DFT results

Task: estimate the v2-sregTM result for C3 Ge4 Si5 (P3m1).
Answer: DOS near E_F (about ±0.4 eV) 0.160 states/eV per atom

Q: What does r2SCAN meta-GGA give for a (110) film of TiNbO4 (about 7 Å thick ({100} on the underlying tetragonal axes), with Se for the outermost O)?
A: The vacuum work function is 5.33 eV.

Task: estimate the rVV10 result for the point defect Cr_Nb (site 1 of 2) in Mo1 Nb2 Se8 W1 (P3m1) (1 of 8 replaced).
Answer: DOS near E_F (about ±0.4 eV) 0.355 states/eV per atom, spin polarization near E_F -12.80 % and highest spin magnetic moment among all atomic sites 2.000 μB

Task: estimate the DFT-LDA result for a (100)-oriented C1 N2 Sc6 surface (C2/m) (film thickness 6.9 Å).
Answer: DOS near E_F (about ±0.2 eV) 0.910 states/eV per atom

Task: estimate the r2SCAN meta-GGA result for a (10-10)-oriented Ca2 Mg3 Zn1 surface (P63/mmc) (film thickness 10.6 Å).
Answer: vacuum work function 3.18 eV

Task: estimate the HSE06+D3(BJ) result for the point defect Ca_Sb (site 1 of 3) in delta-Sb2Te (1 of 24 replaced).
Answer: DOS near E_F (about ±0.4 eV) 0.157 states/eV per atom

Task: estimate the DFT (PBEsol) result for the (100) surface of Ta8W (I4/mmm) (19.6 Å film).
Answer: surface energy per unit area 2.80 J m⁻²

Q: What does rVV10 give for an ultrathin sheet of S1 Se1 Sn1 (C2/c) (layer count 2)?
A: The electron affinity (EA) is 5.56 eV.

Task: estimate the r2SCAN+D4 result for Bi3 O4 S8 Sb5 (Imm2) (remark: doubtful: the gap is so narrow that the bands may be inverted).
Answer: electron effective mass m* 0.26 mₑ

Task: estimate the HISS result for a (110)-oriented Al1 Nb3 Ru4 surface (P4/mmm) (film thickness 6.5 Å) (remark: doubtful: it includes the strain energy of another functional's geometry).
Answer: surface energy per unit area 2.57 J m⁻²

Q: What does r2SCAN meta-GGA give for Ni1 Se1 Si1 (Pca21) (remark: doubtful: the k-points may have missed a band edge, or a crossing of bands)?
A: The computed bandgap is 0.29 eV.

Q: What does PET-OMat-S (machine-learned potential) give for a (11-20)-oriented Au2 Pt1 Sc4 Zn1 surface (R-3m) (film thickness 11.7 Å)?
A: The surface energy per unit area is 1.08 J m⁻².

Task: estimate the HSE06 hybrid DFT result for the point defect Li_Mo in MAX-phase Mo2GaC (1 of 16 replaced).
Answer: DOS near E_F (about ±0.4 eV) 0.385 states/eV per atom

Task: estimate the PET-OMAD-S (machine-learned potential) result for a (11-20)-oriented Al1 In3 P4 surface (R-3m) (film thickness 7.6 Å).
Answer: surface energy per unit area 0.70 J m⁻²

Task: estimate the PET-MAD-S 1.6 (machine-learned potential) result for Rb1 S1 Sn1 Te2 (P-1) (remark: without LO-TO splitting).
Answer: ω_max(Γ) 339 cm⁻¹

Task: estimate the HSE06 hybrid DFT result for a (100)-oriented As2 Fe4 Y1 surface (P42/mnm) (film thickness 3.6 Å) (remark: doubtful: it includes the strain energy of another functional's geometry).
Answer: surface energy per unit area 1.37 J m⁻²

Task: estimate the PET-OMAD-S (machine-learned potential) result for Bi1 Ga2 Sn2 (P4/mbm).
Answer: ΔE_f 0.05 eV/atom

Q: What does DFT (PBEsol) give for B1 scandium nitride?
A: The DOS near E_F (about ±0.4 eV) is 0.040 states/eV per atom.

Q: What does HSE06 hybrid DFT give for a neutral S vacancy (site 1 of 2) in Pb4S2SeTe (Pm) (32-atom cell, from the pure elements) (remark: doubtful: it includes the strain energy of another functional's geometry)?
A: The energy of formation is 2.32 eV.

Q: What does r2SCAN meta-GGA give for the point defect Sb_Pb in Au1 Na1 Pb1 Se2 (P-1) (1 of 6 replaced)?
A: The cell parameter a is 4.889 Å, the b-axis lattice constant is 7.242 Å, the cell parameter along the c axis is 7.904 Å, the average nearest-neighbor distance at the 6-coordinate dopant site is 3.061 Å and the volume change per atom is -0.821 %.

Task: estimate the HSE06 hybrid DFT result for the point defect S_Cl in a sheet of Cl2 Mn1 O2 Sn2 (1 of 10 replaced) (remark: not the ground state).
Answer: electron affinity (EA) 5.03 eV

Q: What does r2SCAN meta-GGA give for the point defect As_Sn in Co2 Ru1 Sc3 Sn3 (P-62m) (1 of 9 replaced)?
A: The cell parameter a is 7.321 Å, the cell parameter along the c axis is 3.463 Å, the average nearest-neighbor distance at the 12-coordinate dopant site is 2.911 Å and the volume change per atom is -1.031 %.

Q: What does DFT (PBEsol) give for Ca3 Cl1 I2 P1 (P4/mmm)?
A: The volume per atom is 30.3 Å³/atom.

Task: estimate the HISS result for Al4 N4 Na1 Ti7 (P-3m1) (pair arrangement: intermediate) (remark: doubtful: it includes the strain energy of another functional's geometry).
Answer: defect pairing energy (negative when pairing is favourable) 0.640 eV

Task: estimate the r2SCAN meta-GGA result for a (100)-oriented Al2 B2 Co3 surface (Cmmm) (film thickness 5.8 Å) (remark: doubtful: it includes the strain energy of another functional's geometry).
Answer: surface energy per unit area 2.73 J m⁻²

Task: estimate the r2SCAN meta-GGA result for the (110) surface of Ti3WCo2 (P4/mmm) (8.6 Å film).
Answer: vacuum work function 4.35 eV

Q: What does HSE06 hybrid DFT give for a (110)-oriented Hf1 Mo1 O4 surface (I41/amd) (film thickness 7.0 Å)?
A: The electron affinity (EA) is 2.15 eV.

Task: estimate the r2SCAN+rVV10 result for Ge2 S5 Se1 Sn2 (P21).
Answer: mass density 4.129 g/cm^3, ⟨d_NN⟩ 2.321 Å, cell parameter a 6.864 Å, b-axis lattice constant 10.17 Å, cell parameter along the c axis 7.425 Å and lattice parameter β (conventional cell) 105.2 degrees

Task: estimate the r2SCAN+rVV10 result for the point defect Ga_Fe in Fe1 O6 Sn2 Zn1 (R3) (1 of 4 replaced) (remark: doubtful: the cells may differ in a second way, such as a distortion that only some of them made, so their differences needn't come from the stated change).
Answer: substitution energy E_sub -1.11 eV

Task: estimate the r2SCAN meta-GGA result for the (001) surface of ZnTa2O6 (P42/mnm) (13.7 Å film).
Answer: computed lowest direct bandgap 3.068 eV
When bulk ZnTa2O6 (Pbcn) is measured, the band gap is 4.36 eV.

Q: What does HSE06 hybrid DFT give for the point defect S_B in B2 Fe1 Mn2 (P4/mbm) (x_S = 12.5%)?
A: The DOS near E_F (about ±0.4 eV) is 0.219 states/eV per atom, the spin polarization near E_F is -10.78 %, the cell spin magnetic moment is 35.76 μB and the highest spin magnetic moment among all atomic sites is 3.472 μB.

Task: estimate the r2SCAN meta-GGA result for a thin film exposing the (11-20) face of CaGe2 (calcium digermanide) (thickness ~10 Å, Ba replacing the outermost Ca atoms).
Answer: vacuum work function 2.45 eV